Simulation summary

Task: estimate the PBEsol result for C substituting for Si at the (111) twin boundary in MnP-type NiSi (one solute atom per 1.14 nm²) (remark: not checked against measurements).
Answer: segregation energy from a substitutional site in bulk NiSi (negative if bound) (most stable site) -1.19 eV